Computed values

Crystal  Symmetry  Case  Functional  Remark  Ionisation energy [eV]  expt.
(11-20)-oriented Sn2SSe surface  R-3m  8.3 Å thick  r²SCAN  -  4.67  -
(001)-oriented rock-salt yttrium(III) nitride surface  -  12.3 Å thick  HSE06@PBE  -  3.95  -
Ga2SeS  P3m1  sheet, 3 layers  PBE+D3(BJ)  doubtful  5.62  -
Ga4AlP2As3  R3m  (11-20) surface, 3.9 Å film  optB88-vdW  -  5.56  -
(11-20)-oriented InAlN2 surface  P3m1  6.6 Å thick  HSE06@PBE  -  6.07  -
SnPS3  R-3  free-standing 2D crystal, layer number N = 1  PBE0@PBE  -  6.49  -
(010)-oriented In2GaAs2Sb surface  Imm2  19.3 Å thick  HSE06+D3(BJ)  -  4.91  -
(10-10)-oriented Fe2P-type barium dichloride surface  -  13.9 Å thick  HSE06@PBE  -  7.83  -
CdCl2-type cobaltous chloride  -  free-standing 2D crystal, 4-layer slab  LAK  -  7.02  -
Mn2PAsS6  Cm  free-standing 2D crystal, layer number N = 1  LDA  doubtful  4.97  -
MoWP2Br2  -  free-standing 2D crystal  GGA-PBE  doubtful  3.35  -
(010)-oriented brookite titanium(IV) oxide surface  Pbca  4.6 Å thick  GGA-PBE  -  8.20  TiO2 (phase not stated): ionisation energy = 7.3 eV
(010)-oriented CdMg3O4 surface  Cm  6.7 Å thick  GGA-PBE  -  5.66  -
2H-MoTe2  P63/mmc  sheet, 1 layer  rev-vdW-DF2  -  5.09  MoTe2 (P63/mmc): ionisation energy = 4.9 eV ((0001) face, photoemission)
copper monochloride (CuCl)  -  thin film exposing the (110) face, approximately 9 Å thick, with F on the outermost Cl sites  HSE  -  5.96  -
monoclinic Li2ZrO3  C2/c  (010) surface, 13.6 Å film  BLYP  -  5.03  -
(110)-oriented antifluorite dirubidium selenide surface  Fm-3m  17.2 Å thick  r2SCAN+D3(BJ)-ATM  -  3.48  -
(100)-oriented NaLiGa2Te4 surface  I-4  16.9 Å thick  r²SCAN  -  5.55  -
MgV2O6  C2/m  (110) surface, 12.7 Å film  PBE0  -  8.73  -
matlockite-type PbFI  -  free-standing 2D crystal, layer number N = 1  GGA-PBE  -  6.40  -
HfZrN2Cl2  R3m  sheet, 2 layers  PBE+D3(BJ)  -  6.56  -
SiGeC2  -  free-standing 2D crystal  GGA-PBEsol  -  5.03  -
(11-20)-oriented Al2PSb surface  R3m  4.1 Å thick  WC  -  5.70  -
InBP2  -  (11-20) film, about 7 Å thick (on the ordered crystal's own axes), with Sb for the outermost P  GGA-PBE  -  4.61  -